formula	space group	case	experiment	theory	result
LiSr2Ge2	No. 127	-	-	r²SCAN	ρ_calc 3.81 g/cm3; formation energy with respect to competing phases 100 meV/atom; cohesive energy 3.12 eV atom⁻¹; density of states at the Fermi energy 0.49 per eV per atom
β-MoB	-	-	density = 8.4 g/cm³ (β)	r2SCAN+rVV10	ρ_calc 8.65 g/cm3; formation energy with respect to competing phases 12 meV/atom; cohesive energy 6.68 eV atom⁻¹; density of states at the Fermi energy 0.42 per eV per atom
Fe4AlSi3	No. 123	-	-	r²SCAN	ρ_calc 6.69 g/cm3; formation energy with respect to competing phases 1 meV/atom; cohesive energy 4.83 eV atom⁻¹; density of states at the Fermi energy 0.26 per eV per atom
Ti7W(CO3)16	No. 2	-	-	r²SCAN	ρ_calc 2.93 g/cm3; formation energy with respect to competing phases 73 meV/atom; cohesive energy 6.06 eV atom⁻¹
HfMoAl	No. 38	-	-	r²SCAN	ρ_calc 9.55 g/cm3; formation energy with respect to competing phases 11 meV/atom; cohesive energy 5.57 eV atom⁻¹; density of states at the Fermi energy 0.77 per eV per atom
Li3PS4	No. 121	-	-	r2SCAN+rVV10	ρ_calc 1.94 g/cm3; formation energy with respect to competing phases 9 meV/atom; cohesive energy 3.65 eV atom⁻¹
TmFe4Si2	No. 136	treated as non-magnetic	-	r²SCAN	ρ_calc 8.38 g/cm3; density of states at the Fermi energy 1.474 per eV per atom
stannite-type Cu2MgSnS4	-	-	-	r²SCAN	ρ_calc 4.01 g/cm3; formation energy with respect to competing phases 19 meV/atom; cohesive energy 3.80 eV atom⁻¹
Ba2SnS4	P21/c	-	density = 4.24 g/cm³ (α, monoclinic, calculated from lattice parameters, X-ray)	r2SCAN+rVV10	ρ_calc 4.31 g/cm3; formation energy with respect to competing phases -4 meV/atom; cohesive energy 4.57 eV atom⁻¹
LuWO4	P2/c	-	-	r2SCAN+rVV10	ρ_calc 10.07 g/cm3; formation energy with respect to competing phases 74 meV/atom; cohesive energy 7.03 eV atom⁻¹
Sc2MgHf	No. 123	-	-	r²SCAN	ρ_calc 5.20 g/cm3; formation energy with respect to competing phases 7 meV/atom; cohesive energy 4.06 eV atom⁻¹; density of states at the Fermi energy 0.87 per eV per atom
PtSnSi	No. 216	-	-	r²SCAN	ρ_calc 9.69 g/cm3; formation energy with respect to competing phases 171 meV/atom; cohesive energy 4.82 eV atom⁻¹; density of states at the Fermi energy 0.30 per eV per atom
GaAlN2	Pmc21	-	-	r²SCAN	ρ_calc 4.76 g/cm3; formation energy with respect to competing phases 3 meV/atom; cohesive energy 5.14 eV atom⁻¹
La3ScO6	No. 148	-	-	r²SCAN	ρ_calc 5.61 g/cm3; formation energy with respect to competing phases 44 meV/atom; cohesive energy 7.00 eV atom⁻¹
triclinic KGdMo2O8	-	-	-	r2SCAN+U	ρ_calc 4.96 g/cm3; formation energy with respect to competing phases -36 meV/atom
AgIn31Te16Se32	No. 1	treated as non-magnetic	-	r2SCAN+rVV10	ρ_calc 5.07 g/cm3; cohesive energy 3.19 eV atom⁻¹
Ag5InSn	No. 15	-	-	r²SCAN	ρ_calc 9.53 g/cm3; formation energy with respect to competing phases 41 meV/atom; cohesive energy 2.84 eV atom⁻¹; density of states at the Fermi energy 0.27 per eV per atom
InAl2N3	Cmc21	-	-	r²SCAN	ρ_calc 4.92 g/cm3; formation energy with respect to competing phases 8 meV/atom; cohesive energy 5.10 eV atom⁻¹
galena (PbS)	-	-	density = 7.61 g/cm³ (cubic), cohesive energy = 574.2 kJ/mol (standard enthalpy of atomisation at 298 K)	r²SCAN	ρ_calc 7.45 g/cm3; formation energy with respect to competing phases -367 meV/atom; cohesive energy 3.55 eV atom⁻¹
K2NiF4-type Sr2VO4	-	-	-	r²SCAN	ρ_calc 5.27 g/cm3; formation energy with respect to competing phases -8 meV/atom; cohesive energy 5.85 eV atom⁻¹; density of states at the Fermi energy 0.26 per eV per atom
Co4Pd3	No. 139	-	-	r²SCAN	ρ_calc 10.38 g/cm3; formation energy with respect to competing phases 46 meV/atom; cohesive energy 4.43 eV atom⁻¹; density of states at the Fermi energy 0.77 per eV per atom
Nb3Zn2N	No. 213	-	-	r²SCAN	ρ_calc 8.28 g/cm3; formation energy with respect to competing phases -6 meV/atom; cohesive energy 5.18 eV atom⁻¹; density of states at the Fermi energy 0.20 per eV per atom
Ba2AgScO4	No. 123	-	-	r²SCAN	ρ_calc 5.71 g/cm3; cohesive energy 5.51 eV atom⁻¹
TlSc3N2	P63/mmc	-	-	r2SCAN+rVV10	ρ_calc 6.74 g/cm3; formation energy with respect to competing phases -1 meV/atom; cohesive energy 5.75 eV atom⁻¹; density of states at the Fermi energy 0.31 per eV per atom
La8SnBi5	No. 82	-	-	r²SCAN	ρ_calc 7.77 g/cm3; formation energy with respect to competing phases 17 meV/atom; cohesive energy 4.39 eV atom⁻¹; density of states at the Fermi energy 0.61 per eV per atom
Ni7Si16As	No. 225	-	-	r²SCAN	ρ_calc 4.72 g/cm3; formation energy with respect to competing phases 160 meV/atom; cohesive energy 4.75 eV atom⁻¹; density of states at the Fermi energy 0.29 per eV per atom
ScZr3N4	No. 65	-	-	r²SCAN	ρ_calc 6.55 g/cm3; formation energy with respect to competing phases 8 meV/atom; cohesive energy 7.05 eV atom⁻¹; density of states at the Fermi energy 0.28 per eV per atom
NiRu3P2	No. 26	-	-	r²SCAN	ρ_calc 9.32 g/cm3; formation energy with respect to competing phases 113 meV/atom; cohesive energy 5.46 eV atom⁻¹; density of states at the Fermi energy 0.77 per eV per atom
Y3GeN2	No. 194	-	-	r²SCAN	ρ_calc 5.76 g/cm3; formation energy with respect to competing phases 106 meV/atom; cohesive energy 5.83 eV atom⁻¹; density of states at the Fermi energy 0.18 per eV per atom
α-PbO	No. 129	-	density = 9.13 g/cm³ (α), cohesive energy = 3.4214 eV per atom (red, 0 K)	r2SCAN+rVV10	ρ_calc 9.34 g/cm3; formation energy with respect to competing phases -197 meV/atom; cohesive energy 4.25 eV atom⁻¹
Zn4B6O13	No. 217	-	-	r²SCAN	ρ_calc 4.27 g/cm3; formation energy with respect to competing phases -39 meV/atom; cohesive energy 5.78 eV atom⁻¹
ordered ZnSe0.5S0.5	No. 115	-	-	r2SCAN+rVV10	ρ_calc 4.82 g/cm3; formation energy with respect to competing phases 10 meV/atom; cohesive energy 3.18 eV atom⁻¹